DFT results

Cu2Sb2Sr in P4/nmm, bismuth on the antimony site (5-fold site), 25% Bi-doped
functional: vdW-DF-cx
N(E) within ~0.4 eV of EF: 0.296 states/eV per atom

(100)-oriented HgMg3O6Zn2 surface in C2, 4.9 Å slab
functional: PBE0+D4
calculated E_gap: 3.66 eV

(110)-oriented Cr3Si surface in Fm-3m, 6.0 Å slab
functional: DFT-r2SCAN
remark: doubtful
vacuum work function: 4.76 eV
experiment: Cr3Si (phase not stated): work function 3.23 eV (1400 K, thermionic emission)

(110)-oriented body-centered tetragonal OZn surface, 17.6 Å slab
functional: r²SCAN+D3(BJ)
calculated minimum vertical band gap: 1.341 eV
experiment: bulk OZn (P63mc): band gap 3.4 eV (0 K)

CsH6KRbSc in F-43m
functional: revTPSS
remark: doubtful: it includes the strain energy of another functional's geometry
formation energy referenced to the Fm-3m phases of Rb2KScH6 and Cs2KScH6: 1.044 meV per atom

Ge6Si in P1, antimony on the germanium site (site 1 of 12), 1 out of 24
functional: DFT-PBEsol
remark: doubtful
substitution energy: 0.74 eV

(110)-oriented tetragonal BLiO2 surface, 7.4 Å slab
functional: DFT-PBE
VBM depth below vacuum: 6.48 eV

NRuW in P4/nmm, carbon on the nitrogen site, 12.5% C-doped
functional: revTPSS
N(E) within ~0.4 eV of EF: 0.606 states/eV per atom

Br6Cs2Se in Fm-3m
functional: DFT-r2SCAN
cell parameter a: 10.88 angstrom

ordered TaW0.5Mo0.5P2 in Cm, arsenic on the phosphorus site (next to 2 Mo and 4 Ta), 25% As-doped
functional: DFT-r2SCAN
cell parameter a: 8.732 angstrom
unit cell dimension b: 3.301 angstrom
length of lattice vector c: 8.699 angstrom
avg. dopant–NN distance (6 neighbors): 2.547 angstrom
volumetric strain based on volume per atom: 2.699 %

PdPtCl4 in Pc, sheet, 1 layer
functional: HSE06@PBE
calculated E_gap: 2.64 eV

ordered Zn0.25Cd0.75S in P-43m
functional: DFT-PBEsol
atomic volume: 23.1 Å3/atom

SnSe2, neutral Sn vacancy in a sheet, 36-atom cell
functional: DFT-PBE
geometric thickness (center to center of the outermost atoms): 3.209 angstrom
average nearest-neighbor outward relaxation at the defect site: -0.017 angstrom
displacement d_max of the most displaced host atom: 0.047 angstrom

Bi, film, in (11-20) orientation,, approximately 12 Å thick, with In on the outermost Bi sites
functional: DFT (LDA)
N(E) within ~0.2 eV of EF: 0.669 states/eV per atom

Ag3Li4NaSe4 in P-43m
functional: PET-OMat-S (machine-learned potential)
bulk modulus: 40 GPa

(100)-oriented O4TiV surface in I-4m2, 7.5 Å slab
functional: DFT-PBE
N(E) within ~0.2 eV of EF: 0.351 states/eV per atom
spin polarization near EF: 74.88 %
maximum spin magnetic moment on a single atom: 1.044 Bohr magnetons